Simulation summary

formula, symmetry, theory, volume per atom [A^3/atom]
La2GaCoO6, R-3, DFT-PBEsol, 11.2